compound  symmetry  functional  remark  mixing energy relative to VZr$_2$S$_6$ and VZr$_2$Se$_6$ in the P-31m structure [meV/atom]
VZr2Se3S3  P1  DFT-LDA  doubtful: it includes the strain energy of another functional's geometry  2.031